DFT results

crystal & symmetry & case & functional & remark & result \\
\hline
La$_2$Ir$_4$GaAs$_3$ & P-4m2 & neutral lanthanum vacancy ($\mathrm{V_{La}}$), 30-atom supercell, referenced to the pure elements & r²SCAN+SOC & doubtful: it includes the strain energy of another functional's geometry & formation energy E$_f$ 4.47 eV \\
RuIr$_2$Co & I-4m2 & iridium-site silver ($\mathrm{Ag_{Ir}}$) (site 1 of 2), 1 in every 16 substituted & PBEsol+DMFT & - & largest long-lived d-shell local moment in the paramagnetic state 0.436 μB; largest instantaneous d-electron local moment 1.567 μB \\
Hf9Zr3N5F & P-1 & close pair & DFT-r2SCAN & - & shortest F–F distance 2.754 angstrom \\
SrGaAlS$_4$(101) surface & P4/nbm & 9.2 Å thick & PBEsol+D3(BJ) & doubtful: it includes the strain energy of another functional's geometry & specific surface energy 0.94 J m⁻² \\